Simulation summary

4H-SiC (P63mc), interstitial Cl, 4H polytype, charge +1; GGA-PBEsol; d$_{NN}$(Cl–C) 1.68 Å; radial force constant of the shortest Cl–C pair 21.9 eV/Å²; d$_{NN}$(Cl–Si) 2.03 Å; radial force constant of the shortest Cl–Si pair 15.5 eV/Å²; interatomic distance r_Cl–C (2nd nearest C) 2.22 Å; radial Cl–C force constant k$_r$ (2nd closest neighbouring C atom) 6.8 eV/Å²